Simulation summary

Within ωB97M-V//ωB97X-D3(BJ), the gas-phase dissociative ionization e⁻ + SiMe(SiH3) → SiMe⁺ + SiH3 + 2 e⁻ (remark: not checked against measurements) is found to have a thermochemical threshold E_th(0 K) of 9.42 eV.
Within PBE0-D3(BJ)//ωB97X-D3(BJ), the gas-phase dissociative ionization e⁻ + Mo(C2Me2)(CO)4 → Mo(CO)4 + MeC≡CMe⁺ + 2 e⁻ (C2Me2: 2-butyne) (remark: not checked against measurements) is found to have a thermochemical threshold E_th(0 K) of 10.93 eV.
Within ωB97M-V//ωB97X-D3(BJ), the gas-phase dissociative ionization e⁻ + Si(vinyl)4 → Si(vinyl)3⁺ + C2H3 + 2 e⁻ (remark: not checked against measurements) is found to have a thermochemical threshold E_th(0 K) of 10.08 eV.
gas-phase Ge(OH)2⁺ production via e⁻ + Ge(OH)3 → Ge(OH)2⁺ + OH + 2e⁻ was studied in r2SCAN-D4//ωB97X-D3(BJ) (remark: not checked against measurements), where its thermochemical threshold E_th(0 K) equals 11.69 eV.
Within r2SCAN-D4//ωB97X-D3(BJ), the process e⁻ + Ir(C2H4) → Ir⁻ + C2H4 (DEA, gas phase) (remark: not checked against measurements) is found to have a thermochemical threshold E_th(0 K) of 0.62 eV.
the gas-phase dissociative ionization e⁻ + AlH3(NEtMe2) → AlH2(NEtMe2) + H⁺ + 2 e⁻ was studied in B2GP-PLYP-D3(BJ)//ωB97X-D3(BJ) (remark: not checked against measurements), where its thermochemical threshold E_th(0 K) equals 17.26 eV.
Within CCSD(T)//ωB97X-D3(BJ), the gas-phase dissociative ionization e⁻ + CH3Cl → CH2Cl⁺ + H + 2 e⁻ is found to have a thermochemical threshold E_th(0 K) of 12.91 eV.
Within r2SCAN-D4//ωB97X-D3(BJ), the gas-phase dissociative electron attachment e⁻ + NiCpF → NiCp + F⁻ (remark: not checked against measurements) is found to have a thermochemical threshold E_th(0 K) of 2.25 eV.
Within CCSD(T)//ωB97X-D3(BJ), the gas-phase dissociative electron attachment e⁻ + Se(OH)(OiPr) → Se(OiPr)⁻ + OH (remark: not checked against measurements) is found to have a thermochemical threshold E_th(0 K) of 1.03 eV.
Within CCSD(T)//ωB97X-D3(BJ), the gas-phase ion-pair formation e⁻ + Nb(OEt) → Nb⁺ + OEt⁻ + e⁻ (remark: not checked against measurements; an atom's spin-orbit lowering may be too small) is found to have a thermochemical threshold E_th(0 K) of 9.43 eV.
Within PBE0-D3(BJ)//ωB97X-D3(BJ), the gas-phase dissociative ionization e⁻ + NbO(NH2)2 → Nb(NH2)2 + O⁺ + 2 e⁻ (remark: not checked against measurements) is found to have a thermochemical threshold E_th(0 K) of 21.42 eV.
the gas-phase dissociative ionization e⁻ + Ru(CO)2(PMe3) → Ru(CO)2 + PMe3⁺ + 2 e⁻ was studied in r2SCAN-D4//ωB97X-D3(BJ) (remark: not checked against measurements), where its thermochemical threshold E_th(0 K) equals 9.49 eV.